DFT results

| formula | symmetry | method | bare plasma frequency ωpl [eV] | square root of the mean-square Fermi velocity [×10⁵ m/s] | product of resistivity and mean free path [×10⁻¹⁶ Ω m²] | minimum plasma frequency [eV] | highest plasma frequency ωp in any direction [eV] | electrical resistivity times electron mean free path (ρ·λ) for transport along the best axis [×10⁻¹⁶ Ω m²] |
|---|---|---|---|---|---|---|---|---|
| Y4RuAl | C2/c | DFT-r2SCAN | 2.13 | 2.30 | 26.8 | 1.66 | 2.35 | 21.8 |